Relaxed structures from a DFT study of interstitial Ti at the 90° Shockley partial in Si (Fd-3m)

They can include metastable forms and reference structures, such as a clean host or a free molecule. Learned potentials proposed many of the starting structures, and made any amorphous part.

The defect in the dipole's cell (Si576Ti), relaxed in r2SCAN:
577
Lattice="18.8433 -18.9121 -0.0004 21.0148 18.9121 -0.0003 0 0 15.3992" pbc="T T T"
Si 16.45 -12.997 0.035
Si 23.082 -12.988 0.043
Si 18.666 -12.205 0.033
Si 25.253 -12.152 0.039
Si 11.93 -9.841 0.023
Si 7.476 -6.653 0.045
Si 9.707 -5.787 0.042
Si 31.899 -3.201 0.048
Si 30.646 3.502 0.021
Si 30.705 5.888 0.023
Si 32.962 6.673 0.032
Si 26.249 9.066 0.002
Si 28.49 9.86 0.026
Si 15.184 12.144 0.022
Si 21.757 12.21 0.03
Si 17.352 12.988 0.027
Si 23.97 13.001 0.041
Si 21.002 -16.151 0.09
Si 16.545 -15.357 0.069
Si 9.698 -3.371 0.064
Si 5.07 -2.746 0.099
Si 35.348 2.736 0.073
Si 8.643 2.898 0.128
Si 4.335 3.571 0.096
Si 17.259 15.339 0.069
Si 23.875 15.36 0.079
Si 19.43 16.156 0.078
Si 31.641 -0.962 0.152
Si 4.738 -0.391 0.25
Si 37.953 -0.399 0.153
Si 2.48 0.404 0.175
Si 35.694 0.386 0.193
Si 9.09 0.62 0.528
Si 11.359 0.627 1.425
Si 15.741 -0.399 1.7
Si 29.034 -0.437 1.741
Si 26.487 -3.55 1.847
Si 13.152 -3.475 1.825
Si 19.905 -3.546 1.841
Si 28.692 -2.776 1.833
Si 15.453 -2.745 1.826
Si 22.142 -2.736 1.841
Si 22.383 -0.384 1.796
Si 18.003 0.388 1.771
Si 24.63 0.417 1.781
Si 18.279 2.736 1.826
Si 11.771 2.909 1.787
Si 20.513 3.547 1.845
Si 13.986 3.593 1.809
Si 14.049 5.932 1.848
Si 15.286 -9.853 1.923
Si 21.951 -9.839 1.921
Si 28.518 -9.796 1.873
Si 17.52 -9.064 1.915
Si 24.147 -9.026 1.915
Si 30.735 -6.786 1.872
Si 17.559 -6.698 1.879
Si 24.178 -6.678 1.882
Si 13.087 -5.856 1.878
Si 19.794 -5.905 1.875
Si 26.385 -5.896 1.866
Si 24.931 2.764 1.862
Si 27.212 3.533 1.914
Si 20.626 5.906 1.876
Si 27.307 5.898 1.912
Si 16.259 6.689 1.87
Si 22.856 6.703 1.889
Si 9.683 6.8 1.865
Si 16.286 9.031 1.905
Si 22.896 9.065 1.919
Si 11.901 9.809 1.87
Si 18.479 9.845 1.915
Si 25.126 9.854 1.932
Si 17.685 -16.148 2.001
Si 19.884 -15.35 2.005
Si 13.068 -13.046 1.964
Si 19.783 -12.994 1.963
Si 15.301 -12.229 1.953
Si 21.982 -12.195 1.961
Si 10.813 -9.025 1.953
Si 10.829 -6.62 1.955
Si 32.934 -6.039 1.971
Si 6.32 -5.885 1.975
Si 6.25 -3.512 2.011
Si 35.002 -2.759 1.995
Si 8.47 -2.648 2.025
Si 31.871 2.605 1.971
Si 5.435 2.77 2.03
Si 34.125 3.481 1.963
Si 7.563 3.663 2.039
Si 7.504 5.995 1.97
Si 29.574 6.638 1.97
Si 29.605 9.043 1.955
Si 18.447 12.199 1.95
Si 25.108 12.223 1.961
Si 20.643 12.999 1.959
Si 20.541 15.355 1.997
Si 22.736 16.152 2.01
Si 32.91 -3.719 2.061
Si 1.41 -0.4 2.091
Si 34.519 -0.421 2.081
Si 39.013 0.405 2.074
Si 32.131 0.24 2.187
Si 5.808 0.423 2.197
Si 8.087 -0.31 2.386
Si 12.375 -0.305 3.422
Si 27.887 0.347 3.606
Si 14.668 0.402 3.601
Si 12.029 -2.648 3.742
Si 19.072 -0.405 3.708
Si 25.652 -0.389 3.709
Si 21.32 0.408 3.73
Si 14.992 2.746 3.727
Si 10.768 3.758 3.738
Si 18.634 -9.849 3.845
Si 25.224 -9.822 3.844
Si 14.165 -9.056 3.844
Si 20.85 -9.053 3.84
Si 27.42 -9.048 3.801
Si 14.199 -6.673 3.807
Si 20.884 -6.695 3.806
Si 27.424 -6.728 3.79
Si 29.64 -6.048 3.785
Si 16.454 -5.907 3.799
Si 23.098 -5.889 3.802
Si 29.639 -3.744 3.754
Si 16.555 -3.544 3.758
Si 23.203 -3.534 3.771
Si 18.818 -2.757 3.764
Si 25.422 -2.741 3.758
Si 28.336 2.669 3.808
Si 21.589 2.759 3.774
Si 17.216 3.528 3.755
Si 23.843 3.557 3.791
Si 17.323 5.882 3.79
Si 23.958 5.919 3.815
Si 10.775 6.063 3.778
Si 12.994 6.738 3.777
Si 19.536 6.693 3.804
Si 26.207 6.702 3.841
Si 12.999 9.059 3.798
Si 19.573 9.051 3.835
Si 15.206 9.806 3.838
Si 21.786 9.85 3.848
Si 21.003 -16.152 3.936
Si 16.525 -15.362 3.909
Si 16.443 -13.001 3.883
Si 23.08 -12.99 3.892
Si 18.661 -12.209 3.881
Si 25.252 -12.156 3.888
Si 11.926 -9.858 3.874
Si 7.477 -6.652 3.896
Si 9.708 -5.787 3.893
Si 9.7 -3.37 3.914
Si 31.768 -2.894 3.943
Si 5.073 -2.747 3.947
Si 35.318 2.739 3.911
Si 30.683 3.347 3.898
Si 4.336 3.569 3.944
Si 30.707 5.775 3.883
Si 32.937 6.651 3.886
Si 26.247 9.075 3.861
Si 28.491 9.862 3.882
Si 15.185 12.132 3.887
Si 21.759 12.209 3.879
Si 17.346 12.996 3.876
Si 23.972 13.001 3.891
Si 17.25 15.352 3.918
Si 23.877 15.36 3.926
Si 19.424 16.159 3.924
Si 37.904 -0.4 3.979
Si 2.488 0.405 4.017
Si 35.615 0.38 4.005
Si 8.642 2.898 3.978
Si 4.743 -0.391 4.096
Si 31.242 -0.615 4.261
Si 9.09 0.62 4.378
Si 11.358 0.627 5.275
Si 29.023 -0.603 5.37
Si 15.743 -0.4 5.554
Si 18.005 0.386 5.629
Si 24.621 0.415 5.645
Si 11.77 2.91 5.637
Si 28.519 -9.794 5.724
Si 30.736 -6.783 5.72
Si 17.561 -6.695 5.729
Si 24.166 -6.693 5.731
Si 13.088 -5.858 5.728
Si 19.795 -5.904 5.727
Si 26.371 -5.922 5.713
Si 26.433 -3.584 5.689
Si 13.153 -3.476 5.676
Si 19.905 -3.545 5.695
Si 28.647 -2.896 5.667
Si 15.454 -2.746 5.678
Si 22.14 -2.738 5.696
Si 22.38 -0.385 5.663
Si 18.278 2.734 5.679
Si 24.947 2.759 5.71
Si 20.509 3.546 5.702
Si 27.242 3.507 5.729
Si 13.984 3.594 5.66
Si 14.048 5.934 5.7
Si 20.625 5.905 5.728
Si 16.26 6.683 5.719
Si 22.855 6.704 5.743
Si 9.683 6.801 5.715
Si 11.902 9.812 5.721
Si 17.68 -16.146 5.841
Si 19.88 -15.352 5.849
Si 13.084 -13.026 5.814
Si 19.781 -12.996 5.811
Si 15.311 -12.215 5.803
Si 21.979 -12.199 5.81
Si 15.292 -9.844 5.773
Si 21.945 -9.845 5.77
Si 17.525 -9.059 5.766
Si 10.813 -9.029 5.801
Si 24.141 -9.036 5.765
Si 10.829 -6.623 5.805
Si 32.92 -5.99 5.795
Si 6.321 -5.884 5.826
Si 32.865 -3.656 5.848
Si 34.993 -2.764 5.85
Si 31.942 2.644 5.843
Si 34.163 3.513 5.836
Si 27.322 5.88 5.756
Si 7.504 5.995 5.82
Si 29.589 6.622 5.801
Si 16.289 9.022 5.754
Si 29.61 9.029 5.801
Si 22.896 9.066 5.77
Si 18.479 9.846 5.761
Si 25.125 9.86 5.787
Si 18.449 12.201 5.793
Si 25.107 12.227 5.813
Si 20.644 13.001 5.805
Si 20.545 15.357 5.84
Si 6.25 -3.511 5.861
Si 8.47 -2.647 5.874
Si 1.405 -0.399 5.921
Si 39.007 0.406 5.891
Si 5.434 2.771 5.88
Si 7.562 3.664 5.89
Si 22.739 16.154 5.854
Si 34.601 -0.42 5.981
Si 5.809 0.424 6.045
Si 32.307 0.297 6.114
Si 8.087 -0.31 6.236
Si 12.371 -0.306 7.272
Si 28.057 0.307 7.393
Si 25.757 -0.39 7.515
Si 14.664 0.402 7.451
Si 27.427 -6.724 7.642
Si 29.645 -6.046 7.638
Si 29.654 -3.742 7.612
Si 16.558 -3.542 7.611
Si 23.213 -3.527 7.624
Si 18.822 -2.756 7.619
Si 25.435 -2.734 7.611
Si 12.028 -2.649 7.592
Si 19.079 -0.404 7.569
Si 21.331 0.406 7.596
Si 14.989 2.746 7.577
Si 28.387 2.659 7.624
Si 21.598 2.758 7.624
Si 17.213 3.526 7.605
Si 23.855 3.553 7.638
Si 10.768 3.76 7.588
Si 17.324 5.878 7.639
Si 10.775 6.065 7.629
Si 12.993 6.744 7.629
Si 16.455 -12.99 7.732
Si 23.079 -12.99 7.741
Si 18.67 -12.202 7.731
Si 25.252 -12.155 7.739
Si 11.93 -9.852 7.724
Si 18.64 -9.842 7.696
Si 25.225 -9.821 7.695
Si 14.17 -9.051 7.694
Si 20.855 -9.048 7.691
Si 27.422 -9.044 7.653
Si 7.478 -6.655 7.745
Si 14.201 -6.67 7.658
Si 20.89 -6.689 7.657
Si 16.457 -5.905 7.65
Si 23.105 -5.883 7.654
Si 9.708 -5.789 7.742
Si 30.721 3.376 7.74
Si 30.716 5.791 7.733
Si 23.963 5.915 7.665
Si 19.534 6.694 7.654
Si 26.215 6.692 7.68
Si 32.946 6.661 7.735
Si 12.997 9.066 7.651
Si 19.573 9.053 7.683
Si 26.251 9.068 7.706
Si 15.204 9.816 7.673
Si 21.785 9.852 7.697
Si 28.494 9.857 7.726
Si 15.181 12.146 7.703
Si 21.759 12.211 7.726
Si 17.35 12.991 7.721
Si 23.971 13.005 7.74
Si 20.996 -16.151 7.785
Si 16.552 -15.349 7.764
Si 9.699 -3.372 7.764
Si 31.792 -2.899 7.787
Si 5.072 -2.744 7.795
Si 37.969 -0.395 7.827
Si 35.359 2.754 7.766
Si 8.641 2.9 7.828
Si 4.331 3.569 7.793
Si 17.263 15.343 7.757
Si 23.877 15.363 7.775
Si 19.434 16.158 7.767
Si 4.738 -0.389 7.94
Si 2.48 0.405 7.857
Si 35.724 0.402 7.854
Si 31.332 -0.618 8.122
Si 9.088 0.621 8.228
Si 11.355 0.627 9.125
Si 29.115 -0.586 9.255
Si 15.739 -0.399 9.404
Si 26.46 -3.566 9.542
Si 13.151 -3.476 9.526
Si 19.917 -3.54 9.548
Si 28.678 -2.874 9.524
Si 15.452 -2.745 9.527
Si 22.445 -0.384 9.506
Si 17.999 0.388 9.479
Si 24.723 0.402 9.481
Si 18.278 2.736 9.529
Si 24.972 2.753 9.549
Si 11.769 2.909 9.487
Si 20.51 3.548 9.547
Si 13.983 3.595 9.509
Si 14.047 5.934 9.548
Si 15.298 -9.838 9.623
Si 21.951 -9.839 9.621
Si 28.52 -9.791 9.576
Si 17.53 -9.054 9.617
Si 24.147 -9.028 9.616
Si 30.736 -6.768 9.58
Si 17.567 -6.691 9.58
Si 24.176 -6.683 9.583
Si 32.936 -6.017 9.63
Si 13.087 -5.857 9.578
Si 19.802 -5.899 9.579
Si 26.382 -5.907 9.565
Si 22.157 -2.732 9.551
Si 27.266 3.493 9.551
Si 20.625 5.907 9.576
Si 27.333 5.87 9.593
Si 29.594 6.628 9.647
Si 16.259 6.685 9.563
Si 22.856 6.705 9.589
Si 9.682 6.804 9.566
Si 16.289 9.024 9.59
Si 22.896 9.067 9.619
Si 11.9 9.824 9.577
Si 18.48 9.845 9.61
Si 25.126 9.856 9.632
Si 18.452 12.198 9.64
Si 17.687 -16.142 9.701
Si 19.885 -15.347 9.706
Si 13.095 -13.018 9.661
Si 19.786 -12.991 9.663
Si 15.32 -12.209 9.654
Si 21.983 -12.194 9.661
Si 10.815 -9.027 9.65
Si 10.829 -6.621 9.655
Si 6.319 -5.883 9.673
Si 32.902 -3.696 9.668
Si 6.248 -3.51 9.71
Si 35.017 -2.773 9.685
Si 8.468 -2.647 9.723
Si 39.039 0.413 9.749
Si 31.973 2.645 9.674
Si 5.432 2.771 9.729
Si 34.183 3.523 9.683
Si 7.561 3.665 9.739
Si 7.504 5.997 9.671
Si 29.61 9.033 9.651
Si 25.107 12.225 9.662
Si 20.647 13 9.654
Si 20.55 15.356 9.687
Si 22.742 16.155 9.705
Si 1.425 -0.396 9.778
Si 34.696 -0.419 9.793
Si 32.447 0.312 9.899
Si 5.8 0.424 9.895
Si 8.081 -0.31 10.085
Si 12.369 -0.305 11.122
Si 28.167 0.32 11.328
Si 14.662 0.403 11.3
Si 12.026 -2.648 11.441
Si 19.088 -0.404 11.405
Si 25.838 -0.381 11.39
Si 21.345 0.405 11.421
Si 14.99 2.747 11.426
Si 10.767 3.758 11.437
Si 18.643 -9.84 11.547
Si 25.231 -9.814 11.546
Si 14.171 -9.05 11.544
Si 20.859 -9.043 11.542
Si 27.426 -9.034 11.504
Si 14.202 -6.669 11.507
Si 20.899 -6.684 11.508
Si 27.437 -6.71 11.495
Si 29.647 -6.005 11.5
Si 16.457 -5.904 11.499
Si 23.116 -5.874 11.505
Si 29.675 -3.689 11.486
Si 16.558 -3.541 11.458
Si 23.238 -3.518 11.478
Si 18.822 -2.755 11.465
Si 25.467 -2.719 11.471
Si 28.39 2.67 11.463
Si 21.6 2.758 11.466
Si 17.213 3.532 11.454
Si 23.858 3.55 11.47
Si 17.321 5.887 11.489
Si 23.963 5.913 11.508
Si 10.774 6.063 11.478
Si 12.992 6.743 11.478
Si 19.534 6.696 11.503
Si 26.216 6.685 11.518
Si 12.998 9.064 11.499
Si 19.572 9.053 11.533
Si 15.211 9.797 11.518
Si 21.785 9.852 11.546
Si 15.197 12.119 11.538
Si 21.004 -16.149 11.638
Si 16.544 -15.35 11.624
Si 16.457 -12.991 11.584
Si 23.083 -12.986 11.593
Si 18.672 -12.2 11.583
Si 25.255 -12.15 11.59
Si 11.932 -9.851 11.573
Si 7.475 -6.65 11.593
Si 9.707 -5.786 11.59
Si 9.697 -3.37 11.613
Si 31.85 -2.931 11.59
Si 5.071 -2.746 11.648
Si 35.345 2.749 11.625
Si 30.719 3.368 11.564
Si 4.336 3.572 11.645
Si 30.724 5.789 11.574
Si 32.95 6.661 11.582
Si 26.251 9.064 11.552
Si 28.49 9.864 11.57
Si 21.757 12.212 11.578
Si 17.357 12.986 11.569
Si 23.97 13.003 11.59
Si 17.274 15.339 11.602
Si 23.875 15.362 11.627
Si 19.443 16.157 11.617
Si 37.991 -0.394 11.679
Si 2.482 0.406 11.72
Si 35.753 0.403 11.698
Si 8.64 2.899 11.677
Si 31.447 -0.644 11.805
Si 4.739 -0.39 11.797
Si 9.085 0.62 12.078
Si 11.354 0.627 12.975
Si 15.742 -0.398 13.248
Si 29.391 -0.404 13.223
Si 22.421 -0.384 13.345
Si 18.004 0.39 13.318
Si 24.692 0.405 13.303
Si 11.769 2.909 13.336
Si 28.52 -9.793 13.424
Si 30.736 -6.769 13.425
Si 17.564 -6.695 13.429
Si 24.198 -6.66 13.433
Si 13.087 -5.855 13.426
Si 19.799 -5.902 13.426
Si 26.41 -5.867 13.417
Si 13.151 -3.475 13.374
Si 19.913 -3.543 13.393
Si 26.536 -3.512 13.396
Si 15.452 -2.744 13.375
Si 22.151 -2.733 13.392
Si 28.754 -2.717 13.395
Si 18.28 2.738 13.375
Si 24.951 2.754 13.393
Si 20.514 3.548 13.392
Si 27.24 3.493 13.378
Si 13.984 3.594 13.358
Si 14.048 5.933 13.397
Si 20.626 5.907 13.424
Si 27.32 5.872 13.443
Si 16.258 6.691 13.418
Si 22.857 6.703 13.435
Si 9.683 6.802 13.415
Si 11.9 9.822 13.424
Si 13.083 -13.036 13.51
Si 19.788 -12.989 13.514
Si 15.312 -12.221 13.504
Si 21.987 -12.188 13.511
Si 15.292 -9.846 13.473
Si 21.959 -9.83 13.471
Si 17.525 -9.059 13.466
Si 10.814 -9.024 13.497
Si 24.157 -9.012 13.466
Si 10.829 -6.619 13.503
Si 32.954 -6.063 13.467
Si 6.319 -5.884 13.524
Si 32.95 -3.754 13.462
Si 35.037 -2.775 13.536
Si 31.909 2.606 13.514
Si 7.505 5.996 13.52
Si 29.577 6.642 13.47
Si 16.286 9.032 13.451
Si 29.605 9.046 13.495
Si 22.896 9.065 13.467
Si 18.48 9.846 13.462
Si 25.126 9.854 13.48
Si 18.449 12.199 13.495
Si 25.106 12.223 13.511
Si 20.644 13.001 13.507
Si 20.543 15.356 13.544
Si 17.691 -16.144 13.552
Si 19.889 -15.346 13.555
Si 6.247 -3.511 13.561
Si 8.468 -2.647 13.574
Si 1.415 -0.398 13.639
Si 34.724 -0.415 13.64
Si 32.466 0.276 13.645
Si 39.023 0.408 13.621
Si 5.434 2.771 13.581
Si 34.149 3.494 13.555
Si 7.562 3.664 13.59
Si 22.738 16.154 13.559
Si 5.803 0.424 13.749
Si 8.083 -0.31 13.937
Si 12.372 -0.305 14.97
Si 14.666 0.402 15.148
Si 25.695 -0.402 15.248
Si 27.933 0.352 15.228
Si 27.43 -6.719 15.342
Si 29.641 -6.021 15.346
Si 16.456 -5.904 15.348
Si 29.649 -3.703 15.325
Si 16.556 -3.541 15.306
Si 23.219 -3.528 15.321
Si 18.819 -2.755 15.311
Si 25.451 -2.749 15.313
Si 12.028 -2.648 15.291
Si 19.078 -0.403 15.251
Si 21.329 0.408 15.265
Si 14.992 2.746 15.275
Si 21.597 2.759 15.316
Si 17.215 3.531 15.303
Si 23.855 3.553 15.325
Si 10.769 3.758 15.287
Si 17.322 5.886 15.339
Si 10.776 6.063 15.327
Si 12.995 6.74 15.326
Si 13 9.061 15.346
Si 18.639 -9.845 15.395
Si 25.228 -9.817 15.394
Si 14.171 -9.049 15.393
Si 20.855 -9.048 15.391
Si 27.424 -9.041 15.352
Si 14.201 -6.668 15.356
Si 20.892 -6.69 15.355
Si 23.108 -5.882 15.352
Ti 30.412 0.976 15.393
Si 28.263 2.748 15.367
Si 23.96 5.915 15.358
Si 19.535 6.695 15.353
Si 26.211 6.688 15.373
Si 19.572 9.053 15.385
Si 15.205 9.814 15.383
Si 21.785 9.851 15.396
